r2SCAN+D3(BJ) gives tetragonal Sc4PdIn3 in P4/mmm (remark: doubtful: it includes the strain energy of another functional's geometry) a ΔH_f of -0.66 eV atom⁻¹.
Experimentally, PbTiO3 (macedonite, P4mm) has a formation enthalpy of -1198.7 kJ/mol (298.15 K). SevenNet-0 (machine-learned potential) predicts that monoclinic lead titanate (PbTiO3) in C2/m has a ΔH_f of -2.32 eV atom⁻¹.
r2SCAN predicts that β-cobalt pyroarsenate in C2/m has a ΔH_f of -1.27 eV atom⁻¹.
MS1 gives Sc4P3Se in Pm-3m a ΔH_f of -1.65 eV atom⁻¹.
MS-B86bl gives CaRuRhAs2 in I-4m2 (remark: doubtful: it includes the strain energy of another functional's geometry) a ΔH_f of -0.75 eV atom⁻¹.
r2SCAN-L gives Pd2PtF9 in P321 (remark: doubtful: it includes the strain energy of another functional's geometry) a ΔH_f of -1.30 eV atom⁻¹.
r2SCAN gives monoclinic SnGe2Se6 in C2/c a ΔH_f of -0.30 eV atom⁻¹.
rev-vdW-DF2 gives monoclinic PdTa2S4TeSe in Cm a ΔH_f of -0.84 eV atom⁻¹.